Simulation summary

CaLa₂Ru₂ (P6̄m2, hexagonal)
functional: PBE
largest atomic moment: 0.10 μB
magnetisation: 0.06 T
size of the spin polarisation at Fermi level: 7 %
lead of parallel spins over the best other order: 2 meV per magnetic atom